Formula & System & Method & Remark & Result \\
\hline
Al(N(CH₃)₂)2Cp on the Al-terminated NiAl(100) slab & - & rev-vdW-DF2 & an adsorbate's ring lies on the surface, and has nearly left its metal & zero-point energy change on adsorption 0.02 eV; net Bader charge on the adsorbate -2.97 e; work function change on adsorption (one adsorbate per 1.49 nm²) -0.65 eV; highest harmonic wavenumber of the adsorbate 3043 cm-1 \\
CH₃I adsorbed on the (131) surface of C54-phase TiSi₂ with mixed Si/Ti termination (lattice parameters a < b < c) & - & rev-vdW-DF2 & - & zero-point energy change on adsorption 0.02 eV; net Bader charge on the adsorbate -0.01 e; work function change on adsorption (one adsorbate per 1.11 nm²) -0.55 eV; highest harmonic wavenumber of the adsorbate 3104 cm-1 \\
Al(CH₃)₂F on Al-terminated Ni₂Al₃(101̄1) & - & rev-vdW-DF2 & - & zero-point energy change on adsorption 0.01 eV; net Bader charge on the adsorbate -0.37 e; work function change on adsorption (one adsorbate per 1.21 nm²) 0.41 eV; highest harmonic wavenumber of the adsorbate 2988 cm-1 \\
CH₃ on the (100) surface of iridium & - & rev-vdW-DF2 & - & zero-point energy change on adsorption 0.11 eV; net Bader charge on the adsorbate -0.12 e; work function change on adsorption (one adsorbate per 1.19 nm²) -0.35 eV; highest harmonic wavenumber of the adsorbate 3043 cm-1 \\
CuCl adsorbed on Al/Cu-terminated η2-CuAl(001) (axes b < c < a) & - & rev-vdW-DF2 & - & zero-point energy change on adsorption 0.03 eV; net Bader charge on the adsorbate -1.02 e; work function change on adsorption (one adsorbate per 1.23 nm²) 0.30 eV; highest harmonic wavenumber of the adsorbate 288 cm-1 \\
Al(CH3CH(CH2)CH3)2Cl adsorbed on Al/Cu-terminated θ-CuAl2(101) & - & rev-vdW-DF2 & - & zero-point energy change on adsorption -0.01 eV; net Bader charge on the adsorbate -0.29 e; work function change on adsorption (one adsorbate per 1.88 nm²) -0.02 eV; highest harmonic wavenumber of the adsorbate 3000 cm-1 \\
ZrCpCl3 adsorbed on Si-terminated ZrSi2(021) (axes c < a < b) & - & rev-vdW-DF2 & - & zero-point energy change on adsorption 0.02 eV; net Bader charge on the adsorbate -0.36 e; work function change on adsorption (one adsorbate per 0.92 nm²) -0.59 eV; highest harmonic wavenumber of the adsorbate 3162 cm-1 \\
Ru(C6H6)(chd) adsorbed on Al/Ru-terminated RuAl(110) & chd: 1,3-cyclohexadiene & rev-vdW-DF2 & - & zero-point energy change on adsorption -0.05 eV; net Bader charge on the adsorbate -0.20 e; work function change on adsorption (one adsorbate per 1.77 nm²) -0.58 eV; highest harmonic wavenumber of the adsorbate 3095 cm-1 \\